{"formula": "reaction CH3CN* + O* → CH2CN* + OH* on the Mo(110) surface", "xc": "RPBE//rev-vdW-DF2", "remark": "not checked against measurements", "ΔEr (each adsorbed species calculated separately) [eV]": 1.52}
{"formula": "the aqueous equilibrium [NbO(OH)3(H2O)2] + C2H5NO2 ⇌ [NbO(C2H4NO2)(OH)2(H2O)] + 2 H2O", "case": "ligand, in any protonation state: glycinate", "xc": "DLPNO-CCSD(T)/CBS//B3LYP-D4 plus ωB97M-V/SMD solvation with no outer waters", "remark": "not checked against measurements, and ωB97M-V/SMD's mean absolute error on binding constants is 8.1 log units", "decadic logarithm of Keq at 25 °C": 7.7}
{"formula": "freestanding HfO2 membrane with (100) faces and 6 cation layers, derived from the polar oIII polymorph (Pca2_1)", "case": "polar c direction, nothing adsorbed, each 51 Å² 1×2 cell with 1 O vacancy and 2 Al in place of Hf, Al in the second cation plane from the top", "xc": "LDA on r2SCAN+rVV10 geometries", "remark": "not checked against measurements; the doped film is only metastable", "dissolution energy of α-Al₂O₃ in the host, with monoclinic HfO2 expelled [eV per Al]": 0.834, "dopant-induced shift in the vacuum-level step ΔE_vac (dopant side minus far side) [eV]": -0.08}
{"formula": "the reaction CH3CH2CH2CH2* → CH3CH2CHCH2* + H* on Ru(10-15)", "xc": "r2SCAN+rVV10//rev-vdW-DF2", "remark": "the same calculation in rev-vdW-DF2 missed its lab check", "ETS − EIS, with the adsorbed reactant as initial state [eV]": 0.05}
{"formula": "reaction Pt(CO)2(PH3)(g) + e⁻ → Pt(CO)(PH3)⁻(g) + CO⁺(g) + e⁻", "xc": "PBE0-D3(BJ)//ωB97X-D3(BJ)", "remark": "not checked against measurements", "thermochemical threshold at 0 K [eV]": 14.91}
{"formula": "zinc blende AlAs", "case": "silicon-on-arsenic substitution, charge state -1", "xc": "GGA-PBEsol", "direction-independent on-site spring constant k of silicon [eV/Å²]": 11.8}
{"formula": "methylated amorphous SiO2 as a model for SiOCH, with 2.8 Si–CH3 nm⁻² and 1.4 OH nm⁻²", "case": "reaction FC6H4NH2 → C6H5FN* + H* (by N-H scission, opening one of the surface's Si-O bonds), 1.45 nm² surface unit cell", "xc": "r2SCAN+rVV10", "remark": "one patch of a glass that a learned potential made; the slab may have a lower form", "r(H–O) for the bond formed, product structure [Å]": 0.97, "r(N–Si) for the bond formed, product structure [Å]": 1.70}
{"formula": "unsupported (100) nanosheet comprising 6 cationic layers of m-ZrO2 (P21/c)", "case": "1 H2O(ads) per side per cell, cell area 28 Å²", "xc": "r2SCAN+rVV10", "remark": "not checked against measurements; sensitive to the arrangement of H", "magnitude of the vacuum-level offset between the two faces [eV]": 0.00, "ionization potential change ΔI compared with the bare slab (bulk valence band top to vacuum level, both faces averaged) [eV]": -0.87}
{"formula": "polar orthorhombic (Pca21) Hf0.5Zr0.5O2 with Gd on 6.25% of the cation sites and compensating vacancies on 1.56% of the O sites", "case": "(001) film at -2% biaxial strain, one quasi-random Hf15Zr15Gd2O63 cell, single domain, axis 1 the long one and 3 along the polarization as counted from fluorite", "xc": "GGA-PBEsol", "remark": "not checked against measurements", "second-order elastic constant C44 [GPa]": 83, "second-order elastic constant C55 [GPa]": 85, "second-order elastic constant C66 [GPa]": 126}
{"formula": "gas-phase addition TS for WOCl4 + N2H4 → W(NH2NH)(OH)Cl4", "case": "along the singlet reaction coordinate", "xc": "ωB97X-D3(BJ)", "interatomic distance R(H-N) of the cleaving bond [Å]": 1.32, "H–N Mayer BO (bond being broken)": 0.38, "forming W–N bond length [Å]": 2.16, "Mayer bond order of the incipient W···N bond": 1.29, "forming H–O bond length [Å]": 1.20, "Mayer bond order of the incipient H···O bond": 0.51}
{"formula": "clean Si0.75Ge0.25(001)-2×1, strained to the lattice of Si (−1.0%)", "case": "reaction Si2H6(g) → Si2H5* + H* (dissociative adsorption; Si2H5 goes to the Ge atom and H to the Si atom) at the two atoms of one dimer (bare Si and bare Ge), 2.36 nm² cell", "xc": "r2SCAN+rVV10", "remark": "one random arrangement of the alloy", "d_Si-Ge (new bond, final state) [Å]": 2.38, "d_H-Si (new bond, final state) [Å]": 1.49}
{"formula": "Sr3Ir4Sn4", "sg": "I-43m", "case": "r2SCAN structure", "xc": "LAK", "G/A (ballistic) across (001) [×10¹⁵ S/m²]": 0.254, "G/A (ballistic) across (110) [×10¹⁵ S/m²]": 0.251, "G/A (ballistic) across (111) [×10¹⁵ S/m²]": 0.245}